Simulation summary

| Formula | Symmetry | Method | Result |
|---|---|---|---|
| C10H16BrCuN4Se2 | C2/c | r²SCAN+rVV10 | main component V_zz of the EFG tensor at Cu 7.30 ×10²¹ V/m²; Cu-site field-gradient asymmetry parameter 0.30; magnitude of e²qQ/h at the Cu site 38.8 MHz; highest-frequency Cu NQR line 19.7 MHz; main component V_zz of the EFG tensor at Se 55.2 ×10²¹ V/m²; Se-site field-gradient asymmetry parameter 0.44 |
| YCuSnTe3 | Cmcm, No. 63 | r²SCAN+rVV10 | main component V_zz of the EFG tensor at Sn -4.77 ×10²¹ V/m²; Sn-site field-gradient asymmetry parameter 0.49 |
| Nd5As2O10Cl | C2/m, No. 12 | r2SCAN | main component V_zz of the EFG tensor at As -25.6 ×10²¹ V/m²; As-site field-gradient asymmetry parameter 0.16; magnitude of e²qQ/h at the As site 192 MHz; highest-frequency As NQR line 96.6 MHz; main component V_zz of the EFG tensor at Cl 3.88 ×10²¹ V/m²; Cl-site field-gradient asymmetry parameter 0.87 |
| ordered K2.5Na0.5P | P6_3/mmc, No. 194 | r²SCAN+rVV10 | main component V_zz of the EFG tensor at Na -4.39 ×10²¹ V/m²; Na-site field-gradient asymmetry parameter 0.00; magnitude of e²qQ/h at the Na site 11.0 MHz; highest-frequency Na NQR line 5.52 MHz; main component V_zz of the EFG tensor at P 0.94 ×10²¹ V/m²; P-site field-gradient asymmetry parameter 0.00 |
| Ni7Sn2GeAs2 | I4/mmm, No. 139 | r2SCAN | main component V_zz of the EFG tensor at Sn 6.76 ×10²¹ V/m²; Sn-site field-gradient asymmetry parameter 0.00; main component V_zz of the EFG tensor at Ge 0.03 ×10²¹ V/m²; main component V_zz of the EFG tensor at As -10.8 ×10²¹ V/m²; As-site field-gradient asymmetry parameter 0.00; magnitude of e²qQ/h at the As site 81.6 MHz |
| ordered CuIn0.5Ga0.5S2 | I-4, No. 82 | r2SCAN | main component V_zz of the EFG tensor at In -1.43 ×10²¹ V/m²; In-site field-gradient asymmetry parameter 0.00; magnitude of e²qQ/h at the In site 26.7 MHz; highest-frequency In NQR line 4.46 MHz; main component V_zz of the EFG tensor at Ga 0.35 ×10²¹ V/m²; Ga-site field-gradient asymmetry parameter 0.00 |
| Na3Cd2PtO6 | C2/m, No. 12 | r2SCAN | main component V_zz of the EFG tensor at Cd 6.70 ×10²¹ V/m²; Cd-site field-gradient asymmetry parameter 0.26 |
| Sr2Ag3Zn4Al | P-4m2, No. 115 | r2SCAN | main component V_zz of the EFG tensor at Sr 1.81 ×10²¹ V/m²; Sr-site field-gradient asymmetry parameter 0.05; magnitude of e²qQ/h at the Sr site 13.4 MHz; highest-frequency Sr NQR line 2.23 MHz; main component V_zz of the EFG tensor at Al -1.08 ×10²¹ V/m²; Al-site field-gradient asymmetry parameter 0.00 |
| HfZr2C3 | P-3m1, No. 164 | r2SCAN | main component V_zz of the EFG tensor at Hf 0.40 ×10²¹ V/m²; Hf-site field-gradient asymmetry parameter 0.00; magnitude of e²qQ/h at the Hf site 32.7 MHz; highest-frequency Hf NQR line 7.01 MHz; main component V_zz of the EFG tensor at Zr -0.09 ×10²¹ V/m²; Zr-site field-gradient asymmetry parameter 0.00 |
| Y5Ni2In | I4/mcm, No. 140 | r2SCAN | main component V_zz of the EFG tensor at Ni -4.00 ×10²¹ V/m²; Ni-site field-gradient asymmetry parameter 0.05; magnitude of e²qQ/h at the Ni site 15.7 MHz; highest-frequency Ni NQR line 7.83 MHz; main component V_zz of the EFG tensor at In -6.71 ×10²¹ V/m²; In-site field-gradient asymmetry parameter 0.00 |
| ordered Rb0.5K2.5Bi | P3m1, No. 156 | r²SCAN+rVV10 | main component V_zz of the EFG tensor at Rb -2.09 ×10²¹ V/m²; Rb-site field-gradient asymmetry parameter 0.00; magnitude of e²qQ/h at the Rb site 6.74 MHz; highest-frequency Rb NQR line 3.37 MHz |
| ordered Rh2As0.5P0.5 | R-3m, No. 166 | r2SCAN | main component V_zz of the EFG tensor at As 1.85 ×10²¹ V/m²; As-site field-gradient asymmetry parameter 0.00; magnitude of e²qQ/h at the As site 13.9 MHz; highest-frequency As NQR line 6.97 MHz; main component V_zz of the EFG tensor at P -0.97 ×10²¹ V/m²; P-site field-gradient asymmetry parameter 0.00 |